Calculated properties

- Mo₃Si (Pm-3n), Al_Si center: r²SCAN + defect scattering theory (remark: not checked against measurements) residual resistivity in the dilute limit 0.535 μΩ cm per at.%
- NiSi (Pnma), Fe_Ni center: r²SCAN + defect scattering theory (remark: not checked against measurements) residual resistivity in the dilute limit (averaged over directions) 8.88 μΩ cm per at.%, residual resistivity in the dilute limit (along a) 8.29 μΩ cm per at.%, residual resistivity in the dilute limit (along b) 8.41 μΩ cm per at.%, residual resistivity in the dilute limit (along c) 9.94 μΩ cm per at.%
- TiAl₂ (Cmmm), Al_Ti center, with lattice parameters ordered a < b: LAK + defect scattering theory (remark: not checked against measurements) residual resistivity in the dilute limit (averaged over directions) 37.7 μΩ cm per at.%
- AlMo₃ (Pm-3n), Si_Al center: PBEsol + defect scattering theory (remark: not checked against measurements) residual resistivity in the dilute limit 1.02 μΩ cm per at.%
- CoSi2 (Fm-3m), Sn on Co's site: LAK + defect scattering theory (remark: not checked against measurements) residual resistivity in the dilute limit 5.22 μΩ cm per at.%
- AlCu (C2/m), Co_Al center, Al 4i site having Cu as its 1NN at 2.50 Å, cell setting with β = 125°: PBEsol + defect scattering theory (remark: not checked against measurements; the functionals differ widely) residual resistivity in the dilute limit (averaged over directions) 20.9 μΩ cm per at.%
- Pd₂Si (P-62m), Si_Pd center, Pd 3g site: r²SCAN + defect scattering theory (remark: not checked against measurements; the crystal distorts easily, so it may depend on the cell; may depend on the cell's size; may not be converged with the cell's size) residual resistivity in the dilute limit (averaged over directions) 31.0 μΩ cm per at.%, residual resistivity in the dilute limit (along a) 34.7 μΩ cm per at.%, residual resistivity in the dilute limit (along c) 23.4 μΩ cm per at.%
- MoAl₅ (R-3c), off-center Cl_Mo: RPBE + defect scattering theory (remark: not checked against measurements) residual resistivity in the dilute limit (averaged over directions) 68.4 μΩ cm per at.%